First-principles data

compound & theory & remark & energy at the global minimum site vs. adatom on the pristine sheet [eV] & energy at the top of the pass-through path measured from the adatom state on the pristine monolayer [eV] \\
\hline
lone Re adatom on suspended monolayer graphene with a Stone-Wales defect & HSE06+rVV10 on r2SCAN+rVV10 geometries & the same calculation in r2SCAN+rVV10 missed its lab check & -2.29 & 0.97 \\